Calculations on Bi substituting for Te (site 3 of 3) in 1T'-TaTe2 [C2/m] (1 in 18) with vdW-DF-cx (remark: doubtful: it includes the strain energy of another functional's geometry) yield a substitution energy of 1.2 eV. Experiment gives undoped O4 Si1 Zn2 (willemite, R-3) a band gap of 5.4 eV. With HSE06, we obtain for Zn-site Te in O4 Si1 Zn2 [I4̄2d, #122] (1 in 8) (remark: doubtful) a calculated largest eigenvalue gap in the neighborhood of the Fermi level of 2.614 eV. With PET-OMAD-S (machine-learned potential), we obtain for a (100)-oriented ordered AlP₀.₆Sb₀.₄ surface [Imm2, #44] (8.1 Å film) a surface energy γ of 0.8 J/m2. Calculations on a neutral Hf vacancy in Hf1 K2 O6 Te1 [Fm3̄m, #225] (40-atom cell) with r2SCAN yield a total spin magnetic moment of the cell of 3.999 Bohr magnetons and a highest spin moment of any atom of 0.368 Bohr magnetons. Calculations on Ga-site Sn (5-fold site) in Fr2 Ga3 [Fmmm, #69] (1 in 18) with PET-MAD-S 1.6 (machine-learned potential) yield a substitution energy of 0.0 eV. Calculations on the neutral Cu self-interstitial in Ba1 Cu1 Sb1 Sn1 [P2₁/m, #11] (32-atom cell) with PBEsol yield an average DOS within approximately ±0.4 eV of the Fermi level of 0.391 states/eV per atom. Calculations on a neutral Si vacancy (site 4 of 6) in ordered Sn₀.₃Ge₀.₁Si₀.₆ [Cm, #8] (30-atom cell) with LDA yield a calculated HOMO-LUMO gap of 0.000 eV. With r2SCAN, we obtain for a neutral Al vacancy (next to 2 N) in Al2 As3 Ga6 N5 [P1, #1] (32-atom cell, from the pure elements) a formation energy E_f of 2.6 eV. Calculations on Al3 Ga1 In2 P6 [Pm, #6] with r²SCAN+rVV10 yield a calculated largest eigenvalue gap in the neighborhood of the Fermi level of 1.765 eV and a calculated HOMO-LUMO gap of 1.765 eV. With WC, we obtain for a (110)-oriented O1 S1 Zn2 surface [I4̄2d, #122] (8.7 Å film) an E_vac − E_CBM of 4.1 eV. With r2SCAN, we obtain for Mo1 Ni6 Sc1 [Pmm2, #25] an average DOS within approximately ±0.4 eV of the Fermi level of 0.814 states/eV per atom. With HSE06, we obtain for a (101̄0)-oriented Ge1 Mn3 Sc2 surface [P6₃/mmc, #194] (4.2 Å film) (remark: doubtful) an E_vac − EF of 3.1 eV. With MACE-MPA-0 (machine-learned potential), we obtain for Ti6In2O [P-3m1] an atomic volume of 16 A^3/atom. With r2SCAN, we obtain for a (010) film of F4 Mg1 Pd1 (about 13 Å thick ({110} on the underlying tetragonal axes), with H for the outermost F) a calculated VBM–CBM gap of 0.0 eV. Calculations on a sheet of F4 Pd1 [Cmce, #64] (3 layers) with LDA yield an average DOS within approximately ±0.2 eV of the Fermi level of 0.612 states/eV per atom. With optB88-vdW, we obtain for a (110)-oriented Ag4 Ba3 La1 surface [P4/mmm, #123] (13.9 Å film) an average DOS within approximately ±0.2 eV of the Fermi level of 0.995 states/eV per atom.